DFT results

| compound | system | theory | remark | result |
|---|---|---|---|---|
| the reaction cyclo[C(CH3)(O)CHCHCHCH]* → (MeCp)* + O* on Ru(0001) | - | rev-vdW-DF2 | not checked against measurements | reaction energy with each species adsorbed separately -1.42 eV |
| the reaction CH3CH2CH3* → CH3CH2CH2* + H* on Mo(321) | - | rev-vdW-DF2 | not checked against measurements | reaction energy with each species adsorbed separately -0.87 eV |
| dissociation of adsorbed AlI₄ into AlI₃* and I* on Al-terminated Al₃Ta(110) | - | r2SCAN+rVV10//rev-vdW-DF2 | this method puts whole depositions too far uphill; a bond is so stretched that an adsorbate may be little more than its pieces | reaction energy with each species adsorbed separately -0.82 eV |
| loss of one B atom from adsorbed BBB to the Ir(211) surface, leaving B2* and B* | - | r2SCAN+rVV10//rev-vdW-DF2 | not checked against measurements | reaction energy with each species adsorbed separately -1.05 eV |
| dissociation of adsorbed SiCl₂SiCl₃ into adsorbed SiCl₃ and SiCl₂ on Si-terminated C49 TiSi₂(021) (lattice parameters a < c < b) | - | RPBE//rev-vdW-DF2 | not checked against measurements | reaction energy with each species adsorbed separately -0.48 eV |
| amorphous Si₃N₄ film surface with NH₂ and NH site densities of 4.3 and 4.3 nm⁻², respectively | reaction N-H* + HfCl4 → N-HfCl3* + HCl at a full inhibitor layer of acetylacetone (enol) (bound by Hacac + NH2* → C5H7O2* + NH3; 3.4 per nm²), slab cell with a surface area of 1.16 nm² | optB88-vdW//r2SCAN+rVV10 | not checked against measurements; its edge-sharing tetrahedra may be unusually reactive; one patch of a glass that a learned potential made; the slab has a lower form | reaction energy between isolated reactants and isolated products 1.11 eV |
| bond scission of adsorbed RuCl₂(CO)₃ that gives RuCl₂(CO)₂* and CO* on the Al-terminated (100) surface of RuAl | - | r2SCAN+rVV10//rev-vdW-DF2 | this method puts whole depositions too far uphill | reaction energy with each species adsorbed separately -0.09 eV |
| Ge(001)-(2×1), bare except at the reaction site | reaction SiH2* → Si* + H2(g) (elimination from an adsorbed fragment; the group's H leaves with one of its own H atoms) bridging the two atoms of one dimer (Ge and Ge), lateral cell area of 2.56 nm² | HSE06-D3(BJ)//r2SCAN+rVV10 | not checked against measurements | reaction energy including product desorption 1.36 eV; reaction energy to the adsorbed products, before desorption 1.28 eV; energy of desorption of the gaseous product 0.08 eV |
| the reaction Cu(iPr-amd)* → Cu* + iPr-amd* on Cu(111) | iPr-amd: N,N'-diisopropylacetamidinate | r2SCAN+rVV10//rev-vdW-DF2 | this method puts whole depositions too far uphill | reaction energy with each species adsorbed separately 0.20 eV |
| Rh(CH₂CHCH₂)(CH₂CCH₂)* → Rh(CH₂CHCH₂)* + CH₂CCH₂* on Si-terminated RhSi(011) (MnP-type, b < a < c) | - | r2SCAN+rVV10//rev-vdW-DF2 | this method puts whole depositions too far uphill | reaction energy with each species adsorbed separately 0.00 eV |
| α-cristobalite SiO2(101) with 4.9 single silanols per nm² | reaction Al-O-H* + Hf(NMe2)4 → Al-O-Hf(NMe2)3* + HNMe2 (next cycle's ligand exchange; following O-H* + AlMe3 → O-AlMe2* + CH4 and then O-AlMe2* + H2O → O-AlMe(OH)* + CH4 and then O-AlMe(OH)* + H2O → O-Al(OH)2* + CH4; the grafted Al is bonded to one O and one OH of the surface), 1.63 nm² cell | RPBE//r2SCAN+rVV10 | not checked against measurements; other bonds change too | energy of the separated products relative to the separated reactants -0.19 eV; E_rxn with the gaseous product still adsorbed, relative to the separated reactants -0.66 eV; energy of desorption of the gaseous product 0.47 eV |
| CH₂CHCH* → CH₂CHC* + H* on Co/Si-terminated CoSi(100) | - | r2SCAN+rVV10//rev-vdW-DF2 | not checked against measurements; the slab's lower magnetic state isn't used | reaction energy with each species adsorbed separately 0.45 eV |
| elementary step cyclo[CH(O)CHCH₂CHCHCH]* → cyclo[CCH(O)CHCHCHCH₂]* + H* on the Rh(211) surface | - | RPBE//rev-vdW-DF2 | not checked against measurements | reaction energy with each species adsorbed separately 0.27 eV |
| reaction cyclo[CH(SiCl2)CHCHCHCH]* → (Cp)* + SiCl2* on Si-terminated ZrSi2(021) (axes c < a < b) | - | r2SCAN+rVV10//rev-vdW-DF2 | not checked against measurements | reaction energy with each species adsorbed separately -0.35 eV |
| H-covered Ge(001)-2×1 | reaction Sn (second layer) + Ge (top layer) → Sn (top layer) + Ge (second layer) (direct exchange between the top two layers; the two bonded atoms swap places directly, with no adatom or vacancy to help), 2.56 nm² cell | HSE06-D3(BJ)//r2SCAN+rVV10 with a ωB97M-V cluster correction | not checked against measurements | E_rxn 0.05 eV |
| SiCH₃* + H* → CH₄* + Si* on Co(0001) | - | rev-vdW-DF2 | not checked against measurements | reaction energy with each species adsorbed separately 0.76 eV |
| reaction SiH4* + F* → SiH3* + HF* on Mo/Si-terminated tetragonal MoSi2(110) | - | optB88-vdW//rev-vdW-DF2 | not checked against measurements | reaction energy with each species adsorbed separately 0.98 eV |
| (0001) surface of AlN with 3/4 of the first-layer aluminum atoms bonded to OH and 1/4 to H₂O | etch step *Al + *OH + HF(g) + H2O(g) → *Al-F + H2O(g) + H2O(g) (HF turning OH into H2O, with H2O as the proton's relay), 1.00 nm² slab model | rev-vdW-DF2//r2SCAN+rVV10 | not checked against measurements; other bonds change too; the polar slab has an unscreened field; the surface is metastable, as it has a lower form | ΔE_rxn with reactants and products at infinite separation -0.39 eV; energy of reaction from infinitely separated reactants to surface-bound products prior to desorption -1.57 eV; desorption energy E_des of both gas-phase products 1.18 eV |
| AlCl₃F* → AlCl₃* + F* on Al/Rh-terminated RhAl(110) | - | r2SCAN+rVV10//rev-vdW-DF2 | this method puts whole depositions too far uphill | reaction energy with each species adsorbed separately 0.63 eV |
| CH₃I* → CH₃* + I* on Al/Sc-terminated Al₃Sc(111) | - | rev-vdW-DF2 | not checked against measurements | reaction energy with each species adsorbed separately -1.53 eV |
| the reaction CH3CH2C* → CH3CHC* + H* on Al-terminated γ-TiAl(110) | - | r2SCAN+rVV10//rev-vdW-DF2 | not checked against measurements; the slab's lower magnetic state isn't used | reaction energy with each species adsorbed separately 0.00 eV |
| the reaction Ti(CH3CH(CH3)O)4(NH)* → Ti(CH3CH(CH3)O)4* + NH* on N/Ti-terminated TiN(100) | - | r2SCAN+rVV10//rev-vdW-DF2 | this method puts whole depositions too far uphill | reaction energy with each species adsorbed separately 0.67 eV |
| elementary step MoOCl₄* → MoOCl₃* + Cl* on β-Mo₂N(001) (Mo/N termination) | - | RPBE//rev-vdW-DF2 | this method puts whole depositions too far uphill | reaction energy with each species adsorbed separately -0.76 eV |
| elementary step AlH(N(CH₃)₂)* → AlH* + N(CH₃)₂* over the Al/Co-terminated CoAl(110) slab | - | rev-vdW-DF2 | this method puts whole depositions too far uphill | reaction energy with each species adsorbed separately 0.76 eV |